Computed values

Task: estimate the PBEsol result for non-polar orthorhombic (Pbcn) HfO2 with Y on 6.25% of the cation sites and compensating vacancies on 1.56% of the O sites, with the dopants filling adjacent cation planes in turn, normal to the polar phase's b axis (σ = 0, Hf30Y2O63 supercell) (remark: not checked against measurements).
Answer: E − E_Pca2_1 83.2 meV per formula unit